Calculated properties

At the HSE06 level, ZrF<sub>4</sub> [P2<sub>1</sub>/c] shows a calculated least direct gap of 7.88 eV and a calculated band gap with spin-orbit coupling of 7.83 eV.
At the HSE06 level, hydroxylborite (Mg<sub>3</sub>(BO<sub>3</sub>)(OH)<sub>3</sub>) shows a calculated least direct gap of 5.35 eV.
At the HSE06 level, Zn<sub>4</sub>SeS<sub>3</sub> [P-43m] shows a calculated least direct gap of 3.08 eV and a calculated band gap with spin-orbit coupling of 3.02 eV.
According to r²SCAN+rVV10, KSnSb [P6<sub>3</sub>mc] has a calculated least direct gap of 0.63 eV.